Calculated properties

Crystal, Symmetry, Case, experimental value, Functional, Remark, Result
Ca2Y2CP2, P-6m2, -, -, PBEsol, -, E_form -0.64 eV per atom
CdHgW₂O₈, "P2, no. 3", -, -, PBEsol, -, directional harmonic mean hole mass ⟨1/m_h*⟩⁻¹ 1.070 m₀
rutile GeO₂, "P4₂/mnm, no. 136", -2.4% [001] uniaxial strain, "unstrained GeO2 (rutile, P42/mnm): band gap 4.68 eV", WC, -, computed E_g 1.80 eV
Cd3ZnS2Se2, R3m, -, -, PBEsol, -, average electron effective mass 0.08 m₀
Nb₂WMoS₈, "P-6m2, no. 187", +1% [11-20] uniaxial strain, -, rev-vdW-DF2, -, total energy per atom referenced to zero strain 0.879 meV/atom; applied uniaxial stress (σ > 0 for tension) 1.759 GPa
LaFeO₃, "Pm-3m, no. 221", -, "LaFeO3 (orthorhombic perovskite, Pnma): saturation moment per atom 0.0088 μB (single crystal, in a saturating field, weak ferromagnetic moment of canted antiferromagnet)", revTPSS, -, magnetic moment 0.54 μB/atom
ScTaO₄, "Cmc2₁, no. 36", -, -, PBE, doubtful: it includes the strain energy of another functional's geometry, E_form -3.15 eV per atom
RbIF₂, "R-3m, no. 166", -, -, PBE, -, average electron effective mass 1.45 m₀